Calculations on an O vacancy near the interface of orthorhombic Hf0.5Zr0.5O2(100) on amorphous SiO2 (0.3 Å into the orthorhombic Hf0.5Zr0.5O2 from interface 1, at a site bonded to 1 Hf + 1 Si + 1 Zr) with HISS (remark: one site in one model; the same calculation in HSE06 missed its lab check) yield an Et − EV (+2/0, o-Hf0.5Zr0.5O2) of 4.54 eV, an Et − EV (0/-1, o-Hf0.5Zr0.5O2) of 5.72 eV and an Et − EV (-1/-2, o-Hf0.5Zr0.5O2) of 5.80 eV.